Computed values

reaction H₃PO₄ + Sn(OH)₃(OSnF₂(OH)) → SnF₂(OH)(OP(O)(OH)₂) + Sn(OH)₄ in water, 1 mol dm⁻³ in pure water, undissociated forms, no explicit solvent; ωB97M-V/C-PCM//B3LYP-D4 (remark: checked against only a few measurements); Gibbs free energy change for the reaction at 25 °C: -4.0 kJ mol⁻¹
reaction Br₂ + Ge(OH)₂(GeH₃)₂ → GeH₃Br + GeBr(OH)₂(GeH₃) in aqueous solution, 1 mol dm⁻³ in pure water, undissociated forms, no explicit solvent; PBE0-D3(BJ)/SMD//B3LYP-D4 (remark: checked against only a few measurements); Gibbs free energy change for the reaction at 25 °C: -248.1 kJ mol⁻¹
aqueous transformation of the reactants H₂O₂ and Al(OH)₂(NHAlF₂(H₂O))(H₂O) into the products AlF₂(OOH)(H₂O) and Al(OH)₂(NH₂)(H₂O), 1 mol dm⁻³ in pure water, undissociated forms, no explicit solvent; ωB97M-V/SMD//B3LYP-D4 (remark: checked against only a few measurements); Gibbs free energy change for the reaction at 25 °C: -11.8 kJ mol⁻¹; electronic reaction energy: -2.8 kJ mol⁻¹
reaction HF + Si(OH)₃(Ge(SiH₃)₃) → SiF(OH)₃ + GeH(SiH₃)₃ in aqueous solution, 1 mol dm⁻³ in pure water, undissociated forms, no explicit solvent; PBE0-D3(BJ)/SMD//B3LYP-D4 (remark: checked against only a few measurements; the continuum hydrates HF too weakly); Gibbs free energy change for the reaction at 25 °C: -116.8 kJ mol⁻¹
the aqueous reaction H2O + Ga(OH)2(NHGaF(OH)(H2O))(H2O) → Ga(OH)2(NH2)(H2O) + GaF(OH)2(H2O), undissociated molecules at 1 mol/L in pure water, no explicit solvent; PBE0-D3(BJ)/SMD//B3LYP-D4 (remark: checked against only a few measurements); Gibbs free energy change for the reaction at 25 °C: 1.9 kJ mol⁻¹
aqueous reaction H5FO9Si6 (SMILES F[Si]12O[SiH]3O[SiH]4O[SiH](O3)O[SiH](O[SiH](O4)O1)O2) + H2O → H7FO10Si6 (SMILES O[SiH]1O[SiH]2O[SiH](O1)O[SiH]1O[SiH](O2)O[Si](O)(F)O1), 1 mol dm⁻³ in pure water, undissociated forms, no explicit solvent; ωB97M-V/SMD//B3LYP-D4 (remark: checked against only a few measurements); Gibbs free energy change for the reaction at 25 °C: 9.4 kJ mol⁻¹; electronic reaction energy: -18.9 kJ mol⁻¹
aqueous reaction NH2OH + H16Si10 (SMILES [SiH2]1[SiH]2[SiH2][SiH]3[SiH2][SiH]1[SiH2][SiH]([SiH2]2)[SiH2]3) → H19NOSi10 (SMILES NO[SiH]1[SiH2][SiH]2[SiH2][SiH]([SiH3])[SiH2][SiH]([SiH2]1)[SiH2]2), 1 mol dm⁻³ in pure water, undissociated forms, no explicit solvent; PBE0-D3(BJ)/SMD//B3LYP-D4 (remark: checked against only a few measurements); Gibbs free energy change for the reaction at 25 °C: 6.6 kJ mol⁻¹
reaction HCl + GeH(OH)(SiH₃)₂ → H₂O + GeHCl(SiH₃)₂ in aqueous solution, 1 mol dm⁻³ in pure water, undissociated forms, no explicit solvent; ωB97M-V/C-PCM//B3LYP-D4 (remark: checked against only a few measurements); Gibbs free energy change for the reaction at 25 °C: -54.6 kJ mol⁻¹